{"compound": "InGaZnO4 in the amorphous phase", "system": "In atom (bonded to 5 O; to 6 O without the defect; 2.17 Å from the defect) at an O vacancy holding one H (charge -1; as H on metal; the missing O was bonded to 3 In and 1 Ga; nearest metals In at 1.6 Å, In at 1.8 Å, In at 2.2 Å, Zn at 3.5 Å and Ga at 3.6 Å)", "method": "r²SCAN", "remark": "not checked against measurements; a learned potential made the glass; metals trap two of the electrons, and in HSE06 such forms are almost never as stable as charge +1; without the cell's charged background, about 0.2 eV higher per unit of positive charge; with the core hole its sign may differ", "initial-state In 1s core-level shift (CLS) from the mean In binding energy in the defect-free film [eV]": 0.01, "In 1s binding energy shift in the initial-state approximation, relative to the same atom without the defect [eV]": 0.27}